DFT results

crystal & symmetry & method & result \\
\hline
Y6PtGe2Se3 & C2/m & r2SCAN+rVV10 & ω_p 1.81 eV; rms Fermi velocity ⟨v_F²⟩^(1/2) 2.97 ×10⁵ m/s; product of electrical resistivity ρ and carrier mean free path λ 48.1 ×10⁻¹⁶ Ω m²; lowest free-carrier plasma energy 1.10 eV; maximum Drude plasma frequency 2.44 eV; ρ_0λ along the best axis 28.5 ×10⁻¹⁶ Ω m² \\
Ca4GeP & P4/mmm, #123 & DFT (r2SCAN) & ω_p 2.03 eV; rms Fermi velocity ⟨v_F²⟩^(1/2) 3.34 ×10⁵ m/s; product of electrical resistivity ρ and carrier mean free path λ 43.9 ×10⁻¹⁶ Ω m²; lowest free-carrier plasma energy 1.65 eV; maximum Drude plasma frequency 2.64 eV; ρ_0λ along the best axis 27.7 ×10⁻¹⁶ Ω m² \\
Y5Ta2C7 & Cmmm, #65 & DFT (r2SCAN) & ω_p 2.29 eV; rms Fermi velocity ⟨v_F²⟩^(1/2) 3.57 ×10⁵ m/s; product of electrical resistivity ρ and carrier mean free path λ 38.2 ×10⁻¹⁶ Ω m²; lowest free-carrier plasma energy 0.91 eV; maximum Drude plasma frequency 2.86 eV; ρ_0λ along the best axis 24.1 ×10⁻¹⁶ Ω m² \\
Sr8AgIn2 & C2/m, #12 & DFT (r2SCAN) & ω_p 1.23 eV; rms Fermi velocity ⟨v_F²⟩^(1/2) 2.02 ×10⁵ m/s; product of electrical resistivity ρ and carrier mean free path λ 72.8 ×10⁻¹⁶ Ω m²; lowest free-carrier plasma energy 0.94 eV; maximum Drude plasma frequency 1.43 eV; ρ_0λ along the best axis 59.4 ×10⁻¹⁶ Ω m² \\
Y3PdSi2 & Pnma, #62 & DFT (r2SCAN) & ω_p 1.20 eV; rms Fermi velocity ⟨v_F²⟩^(1/2) 1.71 ×10⁵ m/s; product of electrical resistivity ρ and carrier mean free path λ 64.5 ×10⁻¹⁶ Ω m²; lowest free-carrier plasma energy 0.93 eV; maximum Drude plasma frequency 1.54 eV; ρ_0λ along the best axis 45.1 ×10⁻¹⁶ Ω m² \\
Sc6FeIr5 & Immm & DFT (r2SCAN) & ω_p 3.31 eV; rms Fermi velocity ⟨v_F²⟩^(1/2) 5.87 ×10⁵ m/s; product of electrical resistivity ρ and carrier mean free path λ 27.9 ×10⁻¹⁶ Ω m²; lowest free-carrier plasma energy 2.61 eV; maximum Drude plasma frequency 3.65 eV; ρ_0λ along the best axis 23.1 ×10⁻¹⁶ Ω m² \\
TiMn & Fd-3m, #227 & DFT (r2SCAN) & ω_p 3.90 eV; rms Fermi velocity ⟨v_F²⟩^(1/2) 3.24 ×10⁵ m/s; product of electrical resistivity ρ and carrier mean free path λ 11.6 ×10⁻¹⁶ Ω m²; spin polarization of the current 53 % \\
Ni2FeSe6 & C2/m & r2SCAN+rVV10 & ω_p 2.46 eV; rms Fermi velocity ⟨v_F²⟩^(1/2) 4.02 ×10⁵ m/s; product of electrical resistivity ρ and carrier mean free path λ 35.6 ×10⁻¹⁶ Ω m²; lowest free-carrier plasma energy 1.78 eV; maximum Drude plasma frequency 2.80 eV; ρ_0λ along the best axis 27.1 ×10⁻¹⁶ Ω m² \\
Ca2SnN & P21/m, #11 & DFT (r2SCAN) & ω_p 3.00 eV; rms Fermi velocity ⟨v_F²⟩^(1/2) 7.16 ×10⁵ m/s; product of electrical resistivity ρ and carrier mean free path λ 43.4 ×10⁻¹⁶ Ω m²; lowest free-carrier plasma energy 0.20 eV; maximum Drude plasma frequency 4.42 eV; ρ_0λ along the best axis 20.6 ×10⁻¹⁶ Ω m² \\
TiNbO4 & I-4m2 & r2SCAN+U & ω_p 2.22 eV; rms Fermi velocity ⟨v_F²⟩^(1/2) 3.36 ×10⁵ m/s; product of electrical resistivity ρ and carrier mean free path λ 37.5 ×10⁻¹⁶ Ω m²; lowest free-carrier plasma energy 0.15 eV; maximum Drude plasma frequency 2.72 eV; ρ_0λ along the best axis 25.1 ×10⁻¹⁶ Ω m² \\
Fe7ZnAl4 & P-3m1, #164 & DFT (r2SCAN) & ω_p 5.53 eV; rms Fermi velocity ⟨v_F²⟩^(1/2) 5.82 ×10⁵ m/s; product of electrical resistivity ρ and carrier mean free path λ 12.2 ×10⁻¹⁶ Ω m²; lowest free-carrier plasma energy 5.11 eV; maximum Drude plasma frequency 5.73 eV; ρ_0λ along the best axis 11.5 ×10⁻¹⁶ Ω m² \\
Sr5Ca7 & Pmm2, #25 & DFT (r2SCAN) & ω_p 0.82 eV; rms Fermi velocity ⟨v_F²⟩^(1/2) 1.93 ×10⁵ m/s; product of electrical resistivity ρ and carrier mean free path λ 161 ×10⁻¹⁶ Ω m²; lowest free-carrier plasma energy 0.75 eV; maximum Drude plasma frequency 0.90 eV; ρ_0λ along the best axis 132 ×10⁻¹⁶ Ω m² \\